DFT results

r²SCAN predicts that ZrN [Fm-3m] (under a constant hydrostatic pressure of 8 GPa, in tension along [111], other stresses relaxed, stress and strain counted from the hydrostatic state) (remark: past the first instability in r2SCAN) has a lateral strain in the [1-10] direction at 22.5% elongation of -4.4 %, a lateral strain in the [1-10] direction at 25% elongation of -4.6 %, a lateral strain in the [1-10] direction at 27.5% elongation of -4.7 %, a lateral strain in the [1-10] direction at 30% elongation of -4.9 %, a lateral strain in the [1-10] direction at 32.5% elongation of -5.0 % and a lateral strain in the [1-10] direction at 35% elongation of -5.0 %.

r²SCAN predicts that orthorhombic Rh2Si [Pnma] (Co2Si structure with b < a < c, under uniaxial tensile stress in the [010] direction) (remark: past the first instability in r2SCAN) has a lateral strain in the [100] direction at 12.5% elongation of -4.0 %, a lateral strain in the [100] direction at 15% elongation of -4.3 %, a lateral strain in the [100] direction at 17.5% elongation of -4.8 %, a lateral strain in the [100] direction at 18.2% elongation of -4.9 %, a lateral strain in the [100] direction at 18.8% elongation of -4.9 % and a lateral strain in the [100] direction at 19.4% elongation of -5.0 %.

r²SCAN gives cubic PtAl2 [Fm-3m] (fluorite structure, uniaxial tension along [211], all other stress components relaxed) a transverse strain perpendicular to the loading direction and to [01-1] at 1% tensile strain of -0.3 %, a transverse strain perpendicular to the loading direction and to [01-1] at 2.5% tensile strain of -0.6 %, a transverse strain perpendicular to the loading direction and to [01-1] at 5% tensile strain of -0.9 % and a transverse strain perpendicular to the loading direction and to [01-1] at 6.2% tensile strain of -0.6 %.

r²SCAN predicts that a periodically ordered alloy containing 1 Pt_W per 16 W lattice sites in W [Im-3m] (W15Pt (Pm-3m), neutral cell, [100] uniaxial tension with lateral and shear stresses relaxed) has a transverse strain perpendicular to the loading direction and to [010] at 15% tensile strain of -5.0 %, a transverse strain perpendicular to the loading direction and to [010] at 16.2% tensile strain of -5.5 % and a transverse strain perpendicular to the loading direction and to [010] at 17.5% tensile strain of -6.1 %.

r²SCAN gives Al3Sc [Pm-3m] (L12 structure, in tension along [211], other stresses relaxed) a transverse strain perpendicular to the loading direction and to [01-1] at 15% tensile strain of -3.0 %.